r2SCAN+U predicts that MnCr2TeO8 (space group Cmmm) has a Cr quadrupolar coupling magnitude of 9.75 MHz, a highest nuclear quadrupole resonance frequency of chromium of 5.08 MHz, an electric field gradient V_zz at Te of -7.60 ×10²¹ V/m² and a Te quadrupolar asymmetry parameter η_Q of 0.75.

r²SCAN gives CaPd4GaSn2 (space group R-3m) a Ga quadrupolar coupling magnitude of 11.3 MHz, a highest nuclear quadrupole resonance frequency of gallium of 5.63 MHz, an electric field gradient V_zz at Sn of 11.5 ×10²¹ V/m² and a Sn quadrupolar asymmetry parameter η_Q of 0.00.